DFT results

| crystal | symmetry | case | functional | remark | isotropic ²⁹Si hyperfine coupling a [MHz] | axial ²⁹Si hyperfine coupling b (A∥ = a + 2b) [MHz] |
|---|---|---|---|---|---|---|
| silicon | - | Sc in an interstitial position, charge +1, spin 1, about C3v symmetry, nucleus: Si with 4 Si at 2.35 to 2.36 Å, 5.97 Å from the atom with the most spin, mean of 3 alike | r2SCAN on HSE06 geometries | the ground state is unsure; the isotropic part lacks core polarization | -9.50 | -0.19 |
| 4H-SiC | P63mc | interstitial C, 4H polytype, charge 0, spin 1, about Cs symmetry, nucleus: Si with 4 C at 1.78 to 1.88 Å, 1.78 Å from the atom with the most spin, mean of 2 alike | HSE06 | the isotropic part lacks core polarization | -42.2 | -3.97 |